Simulation summary

Calculations on a Se vacancy near the interface of amorphous HfO2 on monolayer WSe2 (in monolayer WSe2, 1.6 Å from interface 2, coordinated by 3 W) with HISS (remark: one site in one model; the same calculation in HSE06 missed its lab check) yield a trap level Et(0/-1) measured from EV of the WSe2 monolayer of 1.14 eV and a trap level Et(-1/-2) measured from EV of the WSe2 monolayer of 1.80 eV.